Task: estimate the r²SCAN result for cubic LaAg$_{2}$Ca (space group Fm$\bar{3}$m, no. 225).
Answer: bulk modulus B 50 GPa